Computed values

| crystal | space group | case | functional | result |
|---|---|---|---|---|
| orthorhombic Pb2O3 | Pnma | (001) surface plane, t_film = 5.9 Å | r²SCAN+rVV10 | specific surface energy 0.59 J m⁻² |
| hexagonal CaPtP | P-6m2 | - | r²SCAN+SOC | electronic density of states near the Fermi level (within about 0.4 eV) 0.398 states/eV per atom |